Compound & Case & Theory & Remark & Result \\
\hline
single F-for-O substitution in an amorphous oxide with cation composition In:Ga:Zn = 1:4:1 & at an O site originally bonded to Ga at 1.81 Å, Ga at 1.93 Å, Ga at 1.94 Å & HISS & a learned potential made the glass; not checked against measurements; one site in one model & reaction energy for filling the oxygen vacancy with ½F$_{2}$ (charge state 0 → +1, Fermi level at the CBM, negative if favorable) -4.41 eV; reaction energy for filling the oxygen vacancy with ½F$_{2}$ (charge state +2 → +1, Fermi level at the CBM, negative if favorable) -6.07 eV \\
single N-for-O substitution in a low-density model of amorphous InGaZnO$_{4}$ at 4.75 g/cm³ & mean over sites & DD-PBE0 & a learned potential made the glass; not checked against measurements, and a related check on crystals missed & reaction energy for filling the oxygen vacancy with ½N$_{2}$ (charge state 0 → -1, Fermi level at the CBM, negative if favorable) -0.21 eV \\